When BaMnSiTe₄ (#82) is calculated with r²SCAN+rVV10, the D_calc is 4.94 g/cm3 and the E_coh is 3.74 eV per atom. When FeS₁₆ (#81) is calculated with PBE, the ΔHf is 0.0 eV per atom.